Computed values

monoclinic ScHf₂NbO₈ in C2, #5, N replacing O (4-fold site), 1 in 16 by DFT (PBEsol) → net spin magnetic moment per cell 1 μ_B, maximum atom-resolved spin moment 0.444 μ_B
tetragonal Pb₁₀Mg₂Te₃Se₆S₃ in I4/mmm, #139 by N12 (remark: doubtful: it includes the strain energy of another functional's geometry) → E_form -0.44 eV/atom
6H-PbI₂, two-dimensional crystal, 1 layer by DFT-LDA (remark: doubtful: it includes the strain energy of another functional's geometry) → E_form -0.89 eV/atom
rhombohedral AgInSn in R3m, #160 by HSE06 hybrid DFT → computed VBM–CBM gap 0.00 eV
tetragonal MgZnSi₂P₄ in I4̄, #82, Se replacing P, 1 in 16 by HSE06 hybrid DFT → substitutional energy 0.87 eV
Mg4Bi3 in I-43d, Ag substituting for Mg, 6.25% Ag by DFT-LDA → DOS near EF (about ±0.4 eV) 0.320 states/eV per atom
triclinic BiTaO₄ in P1̄, #2, Nb replacing Ta (site 1 of 2), 1 in 4 by r2SCAN meta-GGA → substitutional energy 0.75 eV
monoclinic Mg₄Ag₂Au₄InHg in P2/m, #10 by PET-MAD-S 1.6 (machine-learned potential) → transverse elastic wave velocity in the polycrystal 1.420 km/s, Debye characteristic temperature from elastic data 180.8 K
CaPdIn2 in Cmcm by MACE-MPA-0 (machine-learned potential) → volume per atom 23.3 Å³ per atom
orthorhombic Cu₂GeSe₃ (110) in Cmc2₁, #36, 11.7 Å film by DFT (PBEsol) → E_vac − E_VBM 4.96 eV
BaFeSi3 in I4mm, (100) surface, 12.7 Å film by HSE06 hybrid DFT → DOS near EF (about ±0.2 eV) 0.198 states/eV per atom, spin polarization near the Fermi level -11.89 %, maximum atom-resolved spin moment 2.804 μ_B
monoclinic VNi₂Te₃ in P2₁/m, #11 by rVV10 → DOS near EF (about ±0.4 eV) 0.707 states/eV per atom